Q: What does HSE06+D3(BJ) give for a sheet of Bi₂Sb₄SeTe₈ (C2/m, monoclinic) (1-layer-thick film)?
A: The calculated band-gap energy is 1.05 eV.